Calculations on O vacancy with 2 added H atoms near the amorphous HfO₂/amorphous SiO₂ interface (a-HfO₂ side of interface 1, d = 0.3 Å) with HISS (remark: one site in one model; the same calculation in HSE06 missed its lab check) yield a thermodynamic charge-state transition energy (+2/0) measured from the valence band top of amorphous HfO₂ of 3.42 eV and a thermodynamic charge-state transition energy (0/-2) measured from the valence band top of amorphous HfO₂ of 5.15 eV.
With HSE06, we obtain for oxygen vacancy near the a-HfO₂/a-Al₂O₃ interface (a-HfO₂ side, 1.7 Å from interface 2, local coordination 1 Al + 2 Hf) (remark: one site in one model; the glass itself may hold the carrier; includes a wider rearrangement of the stack; the carrier is trapped on other atoms nearby; not converged with the cell's size; this method missed its lab check) a thermodynamic charge-state transition energy (+1/0) measured from the valence band top of amorphous HfO₂ of 4.84 eV, a (+1/0) charge transition level below the CBM of amorphous HfO₂ of 0.71 eV, a thermodynamic charge-state transition energy (+1/0) measured from the valence band top of amorphous Al₂O₃ of 4.59 eV and a (+1/0) charge transition level below the CBM of amorphous Al₂O₃ of 0.85 eV.